Calculated properties

near-surface diffusion of atomic N into the Ti(0001) slab, N areal density 1.9 nm⁻², from the energetically preferred site in the top 2.15 Å to that 2.15–4.3 Å below the surface / BEEF-vdW on rescaled rev-vdW-DF2 geometries (remark: the same calculation in rev-vdW-DF2 missed its lab check; magnetic, but relaxed without spin) / E_a (overall, without ZPE): 1.63 eV
amorphous In-Ga oxide (In:Ga = 1:1), Ga atom (with a share of the trapped electrons; neighbours O at 1.91, 1.95 and 2.02 Å; nearest metal In at 2.67 Å; 4.46 Å from the defect) at interstitial H (charge -1; as a hydroxyl; nearest metals Ga at 2.3 Å, Ga at 2.5 Å, In at 2.5 Å, In at 3.2 Å and In at 3.2 Å) / HSE06 on r2SCAN geometries (remark: such values missed their lab check; a learned potential made the glass; metals trap two of the electrons, and in HSE06 such forms are almost never as stable as charge +1; includes a lasting rearrangement of the glass) / C_Q(⁷¹Ga): -22.5 MHz / EFG asymmetry parameter η: 0.86
P (Cmce), black phosphorus structure, a < c < b, uniaxial tension along [010], other stresses relaxed / r2SCAN+rVV10 (remark: past the first instability in r2SCAN+rVV10) / gap between the layers (at 7.5% tensile strain): 3.623 Å / gap between the layers (at 10% tensile strain): 3.758 Å / gap between the layers (at 12.5% tensile strain): 3.894 Å / gap between the layers (at 15% tensile strain): 4.030 Å
uncovered (0001) face of cobalt, surface Co atom (bonded to 9 Co, and to Mo of the adsorbate; 0.1 Å below the adsorbate-free surface's top heavy atom) beside the adsorbed product of the step MoO2Cl2 → MoO2Cl* + Cl*, at a coverage of 1.19/nm² / r2SCAN ΔSCF on r2SCAN+rVV10 geometries (remark: its lab check passed, but had no case like this; its calibration, in a metal, may not carry over; the product may have lower forms; about the mean of a spin-split line) / Co 2p3/2 BE (vs. E_F, one-point calibration to experiment): 778.58 eV
the transition state of the gas-phase oxidative addition Ru(cod)(CO)2 + CH3OH → RuH(CH3O)(cod)(CO)2, singlet path; cod: 1,5-cyclooctadiene / ωB97X-D3(BJ) / imag. freq. (abs. value): 1359 cm⁻¹ / Hirshfeld fragment charge (first reactant): 0.18 e
amorphous In-Zn-O with In:Zn = 1:5, Zn atom (bonded to 4 O; 2.98 Å from the defect) at interstitial H (charge +1; as a hydroxyl; nearest metals Zn at 2.3 Å, Zn at 2.4 Å, Zn at 2.6 Å, Zn at 2.7 Å and Zn at 2.8 Å) / DFT (r2SCAN) (remark: not checked against measurements; a learned potential made the glass; includes a lasting rearrangement of the glass; without the cell's charged background, about 0.2 eV higher per unit of positive charge; with the core hole its sign may differ) / initial-state ΔBE(Zn 1s) vs. the Zn mean in the defect-free film: -0.04 eV / initial-state ΔBE(Zn 1s) vs. the same atom without the defect: -0.12 eV
HBr on pristine rutile-type GeO₂(110), coverage 0.93 per nm², reacted: split into Br (on Ge) and H (on O), 1 Br-H bond opened / rev-vdW-DF2//r2SCAN+rVV10 (remark: not checked against measurements; depends on the slab's thickness) / adsorption energy of the reacted state relative to the gas-phase molecule (negative if exothermic): -1.67 eV
adsorbate-free 4H-SiC(11-20), etch step CHF3(g) → CF2 (on 1 C and 1 Si) + F (on 1 Si) + H (on 1 C) (CHF3 breaking its C-F bond), 1.07 nm^2 surface supercell / HSE06-D3(BJ)//r2SCAN+rVV10 (remark: not checked against measurements; other bonds change too) / activation barrier relative to the adsorbed state: 0.31 eV / transition-state energy relative to the separated reactants: -0.09 eV / reverse activation energy: 2.99 eV / E_a,overall (largest rise from any state to a later one): 0.31 eV
amorphous Ga₂O₃, Ga atom (neighbours O at 1.86, 1.99, 2.02 and 2.03 Å; nearest metal Ga at 2.92 Å; 1.67 Å from the defect) with the most spin in its sphere at an O vacancy holding one H (charge 0; as H on metal; the missing O was bonded to 3 Ga; nearest metals Ga at 1.5 Å, Ga at 1.7 Å, Ga at 2.7 Å, Ga at 2.8 Å and Ga at 3.4 Å) / LAK on r2SCAN geometries (remark: a learned potential made the glass; this form is never the stable one in HSE06) / s-channel spin population in the atom's projector augmented-wave sphere: 0.129 electrons / on-site p spin magnetisation within the PAW radius: 0.106 electrons / d contribution to the atomic spin moment inside the PAW sphere: 0.008 electrons
the aqueous reaction S(O)2(OH)(OOH) + SiH2(OH)(SiH3) → H2SO4 + SiH2(OH)(OSiH3), undissociated molecules at 1 mol/L in pure water, no explicit solvent / PBE0-D3(BJ)/SMD//B3LYP-D4 (remark: checked against only a few measurements) / Gibbs free energy of reaction at 25 °C: -532.5 kJ/mol
baddeleyite-type HfO₂, Te(O), charge -1, spin 1/2, on the O site with 3 Hf at a mean 2.08 Å, about C1 symmetry, nucleus: Hf with 7 O at 2.05 to 2.28 Å, 5.45 Å from the atom with the most spin / r2SCAN on HSE06 geometries / Voronoi spin population of the atom: 0.006 electrons
NH-terminated TiN(111) with NH at every N site of the next layer, reaction N-H* + Sn(NMe2)4 → N-Sn(NMe2)3* + HNMe2 (first ligand exchange), periodic surface cell, 0.93 nm² / r2SCAN+rVV10 (remark: a structure isn't fully relaxed) / ZPE shift of the initial-state adsorption energy (before reaction): 0.01 eV